First-principles data

Crystal, Space group, Case, Theory, Result, experiment
La₂CoNi, #160, P = 6 GPa, TPSS, electronic density of states near the Fermi level (within about 0.2 eV) 1.187 states/eV per atom, -
SnPt₂Te₆, #164, -, r2SCAN+rVV10, electronic density of states near the Fermi level (within about 0.2 eV) 0.425 states/eV per atom, -
AlNbCo6, P4/mmm, -, LDA, electronic density of states near the Fermi level (within about 0.2 eV) 1.288 states/eV per atom; spin polarisation in the vicinity of the Fermi level -20.01 %; largest single-site spin moment (m_max) 0.570 μ_B, -
NiCoC₂O₆, #148, -, LDA, electronic density of states near the Fermi level (within about 0.2 eV) 0.642 states/eV per atom; largest single-site spin moment (m_max) 2.556 μ_B, -
Cu, Fm-3m, -, rev-vdW-DF2, electronic density of states near the Fermi level (within about 0.2 eV) 0.297 states/eV per atom; mean Fermi velocity ⟨v_F⟩ 11.01 10⁵ m/s, -
RhNiAl₂, #123, uniaxially strained by -1.2% along [001], GGA-PBEsol, "electronic density of states near the Fermi level (within about 0.2 eV) 0.436 states/eV per atom; mean Fermi velocity ⟨v_F⟩ 4.410 10⁵ m/s; energy difference ΔE with respect to the unstrained lattice 0.884 meV atom⁻¹; uniaxial stress (+ tensile, − compressive) -1.245 GPa", -
PtCu₅, #65, -, GGA-PBEsol, electronic density of states near the Fermi level (within about 0.2 eV) 0.317 states/eV per atom, -
TiMoS₂Te₂, #187, ε_biax = +1% in the (0001) plane, LDA, electronic density of states near the Fermi level (within about 0.2 eV) 0.688 states/eV per atom; energy difference ΔE with respect to the unstrained lattice 1.402 meV atom⁻¹; mean biaxial stress (tension positive) 1.014 GPa, -
ZrTiS2Se2, P-3m1, -, LAK, electronic density of states near the Fermi level (within about 0.2 eV) 0.072 states/eV per atom, -
rock-salt ZrN, Fm-3m, -, WC, electronic density of states near the Fermi level (within about 0.2 eV) 0.330 states/eV per atom; mean Fermi velocity ⟨v_F⟩ 10.24 10⁵ m/s, -
FeCoPd, #44, -, revTPSS, electronic density of states near the Fermi level (within about 0.2 eV) 1.018 states/eV per atom; mean Fermi velocity ⟨v_F⟩ 2.749 10⁵ m/s; spin polarisation in the vicinity of the Fermi level -72.60 %; largest single-site spin moment (m_max) 2.801 μ_B, -
FeB-type titanium monosilicide, #62, ε_biax = -2.25% in the (001) plane, r²SCAN, electronic density of states near the Fermi level (within about 0.2 eV) 0.272 states/eV per atom, -
SrHfTe₆, -, sheet, GGA-PBE, electronic density of states near the Fermi level (within about 0.2 eV) 0.363 states/eV per atom, -
NbReS4, P-6m2, at 0.5 GPa, GGA-PBE, electronic density of states near the Fermi level (within about 0.2 eV) 0.729 states/eV per atom, -
L10 FeNi, -, ε_biax = -1% in the (001) plane, LDA, electronic density of states near the Fermi level (within about 0.2 eV) 0.698 states/eV per atom; mean Fermi velocity ⟨v_F⟩ 4.228 10⁵ m/s; spin polarisation in the vicinity of the Fermi level -12.13 %; largest single-site spin moment (m_max) 2.367 μ_B; energy difference ΔE with respect to the unstrained lattice 2.257 meV atom⁻¹; mean biaxial stress (tension positive) -3.234 GPa, "unstrained Fe0.5Ni0.5 (alloy, Fm-3m): ordered moment = 2.54 μB (single crystal, for Fe, 300 K, disordered, neutron scattering)"
PdPtNi₂, #166, at the lattice parameters of FePtNi₂, GGA-PBE, electronic density of states near the Fermi level (within about 0.2 eV) 1.454 states/eV per atom; mean Fermi velocity ⟨v_F⟩ 3.033 10⁵ m/s; spin polarisation in the vicinity of the Fermi level -70.30 %; largest single-site spin moment (m_max) 0.761 μ_B; orientationally averaged unscreened plasma frequency 6.737 eV; ω_p (basal plane) 7.048 eV, -